Calculated properties

| formula | space group | case | theory | result |
|---|---|---|---|---|
| ordered PdCd1.5Hg0.5Al | Pm, no. 6 | - | r2SCAN | density of states within about 0.4 eV of the Fermi energy 0.308 states/eV per atom |
| YSc2N3 | P-3m1, no. 164 | neutral V_{Y}, 24-atom simulation cell | PBEsol | average outward relaxation of the first-neighbor shell around the defect 0.135 Å; largest host-atom relaxation distance 0.139 Å |
| Ag | - | (0001)-oriented film, roughly 7 Å in thickness, outermost Ag sites occupied by Au | WC | density of states within about 0.2 eV of the Fermi energy 0.304 states/eV per atom |
| Ti2NbMoN4 | P-3m1, no. 164 | neutral V_{Mo}, 32-atom simulation cell | r2SCAN | density of states within about 0.4 eV of the Fermi energy 0.605 states/eV per atom |